{"compound": "the Wulff shape of non-polar orthorhombic (Pbcn) HfO2", "system": "with water at a chemical potential of -1.0 eV from a free molecule's energy at 0 K, built from the faces (001), (010), (011), (100), (101), (110), (111)", "method": "r2SCAN+rVV10", "remark": "not checked against measurements", "contribution of (110) facets to the total surface area [%]": 36, "contribution of (111) facets to the total surface area [%]": 27, "contribution of (010) facets to the total surface area [%]": 5, "contribution of (011) facets to the total surface area [%]": 6}